Calculated properties

GeSi3 (Pmn21) (+1.5% biaxial strain in the (010) plane) was studied in SevenNet-l3i5 (machine-learned potential), where its mean atomic volume equals 22 Å3/atom.
Within PBE, Sr5Sb3O12 (P-1) (-0.8% uniaxial strain along [010]) is found to have a mean atomic volume of 15 Å3/atom.